Calculated properties

With r2SCAN, we obtain for TiNbN₂ (P4/mmm, no. 123) (uniaxial strain ∥ [001]: +1%, transverse dimensions constant) a density of states within about 0.2 eV of the Fermi level of 0.429 states/eV per atom and a mean Fermi velocity of 8.442 10⁵ m/s.
Calculations on ordered NbAs₀.₅P₀.₅ (P-6m2, no. 187) with PBEsol yield a density of states within about 0.2 eV of the Fermi level of 0.222 states/eV per atom, a mean Fermi velocity of 3.143 10⁵ m/s, a shear modulus (Hill average) of 115.2 GPa, a Young's modulus (Hill average) of 286.7 GPa, an elastic constant C11 of 264.1 GPa and an elastic constant C12 of 108.0 GPa.
Calculations on WAs2 (I4/mmm) with LDA yield a density of states within about 0.2 eV of the Fermi level of 0.624 states/eV per atom and a mean Fermi velocity of 5.664 10⁵ m/s.
With PBEsol, we obtain for La2CuVO6 (P4/mmm) a density of states within about 0.2 eV of the Fermi level of 0.357 states/eV per atom, a spin polarisation near the Fermi level of 53.21 % and a largest spin moment on one atom of 0.628 μB.
With r2SCAN, we obtain for RuPd₂Ir₃Si₃ (Amm2, no. 38) a density of states within about 0.2 eV of the Fermi level of 0.668 states/eV per atom.
With TPSS, we obtain for fcc Ir (Fm-3m, no. 225) (at p = 4 GPa) a density of states within about 0.2 eV of the Fermi level of 0.891 states/eV per atom and a mean Fermi velocity of 8.053 10⁵ m/s.
With PBE, we obtain for Y₂RuAlO₆ (Fm-3m, no. 225) (at p = 20 GPa) a density of states within about 0.2 eV of the Fermi level of 0.344 states/eV per atom.
With PBEsol, we obtain for Hf₂Cr₃CN₄ (R-3m, no. 166) (fixed Hf₂Ti₃CN₄ cell) a density of states within about 0.2 eV of the Fermi level of 0.508 states/eV per atom, a spin polarisation near the Fermi level of 46.96 % and a largest spin moment on one atom of 2.649 μB.
Calculations on InGa₂Bi₃ (I-4m2, no. 119) ((001) biaxial strain, ε = +3%) with WC yield a density of states within about 0.2 eV of the Fermi level of 0.164 states/eV per atom.
Calculations on Sn₃Se₄Te₂ (P3m1, no. 156) with LAK yield a density of states within about 0.2 eV of the Fermi level of 0.183 states/eV per atom.
With PBE, we obtain for Cd3B2Ge3C2 (P-6m2) a density of states within about 0.2 eV of the Fermi level of 0.339 states/eV per atom.
With LDA, we obtain for zinc-blende CoN ([111] axis strained uniaxially by -1.2%) a density of states within about 0.2 eV of the Fermi level of 0.690 states/eV per atom, a mean Fermi velocity of 5.112 10⁵ m/s, an energy relative to the unstrained cell of 0.820 meV/atom and a uniaxial stress, positive in tension of -2.320 GPa.
Calculations on Ti2SiGe (Pmmm) (+2% biaxial strain in the (001) plane) with PBE+SOC yield a density of states within about 0.2 eV of the Fermi level of 0.591 states/eV per atom.
Calculations on CuO (P4₂/mmc, no. 131) ((100) biaxial strain, ε = +4.5%) with LDA yield a density of states within about 0.2 eV of the Fermi level of 0.561 states/eV per atom and a mean Fermi velocity of 2.974 10⁵ m/s.
With PBEsol, we obtain for beta-CoAl (at p = 10 GPa) a density of states within about 0.2 eV of the Fermi level of 0.369 states/eV per atom.
With PBEsol, we obtain for Fe₂RhAl (P4/mmm, no. 123) a density of states within about 0.2 eV of the Fermi level of 0.768 states/eV per atom, a mean Fermi velocity of 2.786 10⁵ m/s, a spin polarisation near the Fermi level of 40.08 % and a largest spin moment on one atom of 2.069 μB.